Computed values

Q: What does PET-OMat-S (machine-learned potential) give for the (11-20) surface of LuAuGe (space group P63mc) (6.7 Å film)?
A: The surface energy is 1.2 J/m².

Q: What does DFT-PBE give for Nb_Zr (site 2 of 4) in Zr8C3N5 (space group Cmm2, orthorhombic) (6.25% Nb doping)?
A: The lattice constant a is 6.544 Å, the lattice constant b is 9.248 Å, the lattice constant c is 6.547 Å, the mean distance from the doped site to its 6 nearest neighbours is 2.288 Å and the change in volume per atom is -0.781 %.

Task: estimate the DFT-PBEsol result for a (001) slab of CuAl5 (t_film ≈ 13 Å, surface ∥ parent {111}_cubic, outermost Al → Mg) (remark: doubtful).
Answer: density of states within about 0.2 eV of the Fermi level 0.360 states/eV per atom

Q: What does DFT (LDA) give for the (10-10) surface of 2H-CuGaO2 (space group P63/mmc) (7.6 Å film)?
A: The mean distance to the nearest neighbour is 1.840 Å, the distance between the film's outermost nuclei is 6.725 Å and the shortest distance between two atoms is 1.807 Å.

Task: estimate the DFT-PBE result for the (010) surface of In2Ga3P5 (space group Cm) (6.0 Å film).
Answer: ionization energy 5.3 eV

Task: estimate the DFT-r2SCAN result for the (111) surface of HfRh3 (space group Pm-3m) (9.0 Å film).
Answer: work function 4.6 eV

Task: estimate the PBE+D3(BJ) result for neutral V_Cu in Cu (copper) (cell size N_atoms = 27).
Answer: density of states within about 0.4 eV of the Fermi level 0.267 states/eV per atom

Task: estimate the DFT-PBEsol result for Ga3AlP2As2 (space group Cm, monoclinic).
Answer: volume 21 Å³ per atom

Q: What does SevenNet-l3i5 (machine-learned potential) give for InGaAl2N4 (space group P3m1)?
A: The formation energy is -0.8 eV per atom.

Task: estimate the DFT-PBE result for the (100) surface of MoGe2 (molybdenum digermanide) (space group Pnma, orthorhombic) (12.6 Å thin film).
Answer: density of states within about 0.2 eV of the Fermi level 0.471 states/eV per atom

Task: estimate the MS2 result for a nanosheet of P-gold monobromide (3L).
Answer: electron effective mass 0.72 electron masses

Task: estimate the DFT (LDA) result for the (001) surface of B27 iron monoboride (7.9 Å thin film).
Answer: magnetic moment 0.8 μB per atom

Task: estimate the HSE06+D3(BJ) result for CdHgSTe (space group Pmm2, orthorhombic) (biaxially strained by +2% in the (001) plane (tetragonal {001})).
Answer: calculated widest gap near the Fermi level 0.524 eV and calculated gap between filled and empty levels 0.524 eV

Task: estimate the DFT-r2SCAN result for the (11-20) surface of ordered Sn0.25Si0.75C (space group P3m1, trigonal) (8.0 Å thin film).
Answer: electron affinity 4.5 eV

Task: estimate the DFT-PBEsol result for the (001) surface of TaSi2 (space group Fddd) (6.5 Å film).
Answer: density of states within about 0.2 eV of the Fermi level 0.853 states/eV per atom

Q: What does DFT-PBEsol give for Mn2Fe2Co (space group C2/m, monoclinic)?
A: The density of states within about 0.2 eV of the Fermi level is 1.368 states/eV per atom, the spin polarisation near the Fermi level is 15.23 % and the largest spin moment on one atom is 2.189 μB.

Task: estimate the DFT-r2SCAN result for spinel MgRh2O4 (remark: doubtful: it includes the strain energy of another functional's geometry).
Answer: formation energy -1.5 eV per atom

Task: estimate the DFT-PBE result for the (0001) surface of RuIr2 (space group P-3m1, trigonal) (20.1 Å thin film).
Answer: density of states within about 0.2 eV of the Fermi level 1.024 states/eV per atom

Task: estimate the MACE-MPA-0 (machine-learned potential) result for ordered ZrSi1.25Ge0.75 (space group Cm, monoclinic).
Answer: bulk modulus 131 GPa

Task: estimate the AM05 result for Mo3CoB3 (space group Cmcm).
Answer: density of states within about 0.4 eV of the Fermi level 0.469 states/eV per atom

Task: estimate the DFT-PBE result for Al_Sn in GaSn (space group I-4m2, tetragonal) (1 of 16 replaced).
Answer: lattice constant a 5.517 Å, lattice constant c 3.118 Å, mean distance from the doped site to its 6 nearest neighbours 2.805 Å and change in volume per atom -1.046 %

Task: estimate the DFT-r2SCAN result for a neutral Si-on-Ge antisite in Mg8SiGe3 (space group Pm-3m) (24-atom cell).
Answer: calculated widest gap near the Fermi level 0.344 eV and calculated gap between filled and empty levels 0.344 eV

Task: estimate the PET-MAD-S 1.6+D3(BJ) (machine-learned potential) result for Mo3S4Se2 (space group Cm, monoclinic) (remark: without LO-TO splitting).
Answer: highest zone-center phonon 424 cm⁻¹

Q: What does DFT (LDA) give for Zr substituting for Ti (site 6 of 7) in Ti7C3N4 (space group R3m) (4.76% Zr)?
A: The density of states within about 0.4 eV of the Fermi level is 0.311 states/eV per atom.